Fe6CoPd (P4/mmm) by DFT-r2SCAN → atomic volume 12 A^3/atom
Al3BN4 (I-42m) by DD-r²SCANH → computed E_gap 5.2 eV
Ti4GeSi3 (P2_1/m), (011) face by DFT-r2SCAN → vacuum work function 4.1 eV
BaCuSb (P6_3/mmc) by DFT-r2SCAN → modulus of rigidity 33 GPa, tensile modulus 80 GPa
Ga4O5F2 (C2/m) by r²SCAN+rVV10 → net spin moment 0.0 μB per atom
YSnI5 (C2/m) by DFT-r2SCAN → enthalpy of formation -1.2 eV/atom
Ta8AsS (Pmma), no spin by DFT-r2SCAN → enthalpy of formation -0.3 eV/atom
Li3YN2 (P-3m1) by DFT-r2SCAN → enthalpy of formation -0.9 eV/atom
PtAlGeIrTe2 (P21/c), (100) surface, slab: large by the study of adsorption in HSE06+D4 (starting from r²SCAN+D4's structures) → E_ads of CO (HSE06+D4) -1.19 eV
Mg3BiN (P6_3/mmc) by DFT-HSE06 → computed E_gap 1.2 eV
LaNi4 (R-3m) by DFT-r2SCAN (remark: the magnetic order is undecided) → maximum local magnetic moment 0.48 μ_B, magnetization 0.17 T, magnitude of the spin polarisation P at the Fermi energy 46 %, lowest energy among non-FM spin configurations, referenced to FM 0.0 meV per magnetic atom
RbNi9CuZn8Te2 (I-4m2) by DFT-r2SCAN (remark: the magnetic order is undecided) → maximum local magnetic moment 0.40 μ_B, magnetization 0.04 T, magnitude of the spin polarisation P at the Fermi energy 15 %, lowest energy among non-FM spin configurations, referenced to FM 0.0 meV per magnetic atom